DFT results

Zn2SnO4 (P4122) doped to 1.5×10²¹ cm⁻³ with Ta on the Zn sublattice (6.25% of sites) (periodic supercell, dopant charge state q = 0, site next to 6 O, undoped r2SCAN cell parameters, site point group 1, SOC not included) was studied in LAK on r2SCAN geometries (remark: not checked against measurements; its carriers are neither clearly free nor bound), where its calculated centre of gravity of the lowest minority-spin impurity band in the gap above the valence-band edge equals 0.11 eV, its calculated low-energy edge of the first minority-channel impurity band in the forbidden gap, referenced to the valence band edge equals 0.01 eV, its calculated top of the lowest impurity band in the minority-spin channel in the band gap, measured from the valence band maximum equals 0.22 eV, its filling fraction of the lowest-lying minority-spin impurity band within the gap equals 100 %, its tantalum share of the lowest minority-spin impurity-derived band in the band gap equals 1 % and its share of the lowest minority-spin intragap impurity band carried by the host atoms adjacent to the Ta dopant equals 7 %.